Computed values

Formula & Space group & Case & Theory & Remark & Result \\
\hline
HRhS₂ & Pmn2₁ & sheet, 2 ML & rVV10 & - & hole mass (harmonic mean over directions) 1.280 m_e \\
rhombohedral bismuth ferrite & - & Cu substitutional on Fe, 1/8 substitution & DFT-HSE06 & - & lattice constant a 5.563 Å; lattice constant c 13.92 Å; mean distance from the doped site to its 6 nearest neighbours 2.009 Å; change in volume per atom -0.978 % \\
Cu₁₄InGa & P4/mmm & neutral In-on-Cu antisite defect (site 1 of 5), 32-atom supercell & WC & - & density of states within about 0.4 eV of the Fermi level 0.282 states/eV per atom \\
Ti₂V₂CN₃ & R3̄m & O substitutional on N (next to 6 V), 1/12 substitution & MS-B86bl & - & density of states within about 0.4 eV of the Fermi level 0.424 states/eV per atom \\
YZnNiGe2 & I-4m2 & (100) surface, 8.0 Å film & DFT-HSE06 & doubtful: it includes the strain energy of another functional's geometry & surface energy 1.40 J/m² \\
NbWGe₂Si₂ & P4mm & neutral missing Ge atom (next to 4 Ge, 1 Nb, 1 Si and 4 W), supercell size: 24 atoms, reference: pure elements & DFT-HSE06 & doubtful: it includes the strain energy of another functional's geometry & defect formation energy 2.66 eV \\
Ba3Sr3La2In8 & I4/mmm & - & HSEsol & - & volume 33.5 Å³ per atom \\
SiCN₂ & Pmn2₁ & - & DFT-PBEsol & - & energy of formation -0.14 eV per atom \\
SrPt₂Zn₄(001) surface & P4₂/mnm & slab thickness = 10.3 Å & optB88-vdW & doubtful: it includes the strain energy of another functional's geometry & surface energy 1.43 J/m² \\
Ca₂CoPtN & P4/mmm & neutral Co-on-Pt antisite defect, supercell size: 30 atoms, reference: pure elements & GAM & doubtful: it includes the strain energy of another functional's geometry & defect formation energy 2.57 eV \\
Nb3V3IrAu & R3 & - & DFT-r2SCAN & - & calculated band gap 0.00 eV \\
Y₅SiSe₅(100) surface & C2/m & slab thickness = 12.1 Å & DFT-PBEsol & - & density of states within about 0.2 eV of the Fermi level 0.257 states/eV per atom \\
Nb₅BGe₃ & P6₃/mcm & neutral missing Ge atom, supercell size: 36 atoms, reference: pure elements & DFT-HSE06 & doubtful: it includes the strain energy of another functional's geometry & defect formation energy 3.26 eV \\
Ca₄Sn₂N(001) surface & I4₁/amd & slab thickness = 14.3 Å & DFT-r2SCAN & - & surface energy 0.55 J/m² \\
Au₄Si & I4̄2m & - & MS0 & - & density of states within about 0.2 eV of the Fermi level 0.115 states/eV per atom \\
Hf₄SSe₆Te & P3m1 & As substitutional on Se (site 6 of 6), 1/24 substitution & r2SCAN+D3(BJ) & - & substitution energy 2.11 eV \\
In₅AlN₃As₃ & P31m & - & DFT-r2SCAN & - & volume 20.4 Å³ per atom \\
Sr₃Rh₄Zn₂ & C2/m & - & MS-PBEl & - & density of states within about 0.2 eV of the Fermi level 0.827 states/eV per atom \\
InSbTe₃ & Pnma & - & BEEF-vdW & - & hole mass (harmonic mean over directions) 0.426 m_e \\
HfZrBiSb(112̄0) surface & P3̄m1 & slab thickness = 8.2 Å & HSE12s & - & work function 4.42 eV \\
Ba₂SrAu₃In₉ & Fmm2 & - & PET-OMAD-S (machine-learned potential) & - & shear modulus (Hill average) 20.88 GPa; Young's modulus (Hill average) 54.95 GPa; highest zone-centre vibration of the computed cell 169.6 cm⁻¹; energy of mixing from BaAuIn3 and SrAuIn3 in the I4mm structure 1.722 meV/atom; Poisson's ratio (Hill average) 0.316; longitudinal speed of sound in a polycrystal 3.062 km/s \\
WCo₂Pt(100) surface & I4̄m2 & slab thickness = 3.7 Å & PBEsol+DMFT & - & largest lasting moment of a d shell in the paramagnet 1.536 μB; largest instantaneous moment of a d shell 1.860 μB; mass enhancement of the quasiparticles 3.985 \\
Sn₄Ge₁₀SiC & P1 & - & DFT-r2SCAN & - & mean distance from C to its 4 nearest neighbours 2.163 Å \\
BaCaSr₂Cd₄ & Pm & - & DFT-PBEsol & - & volume 35.8 Å³ per atom \\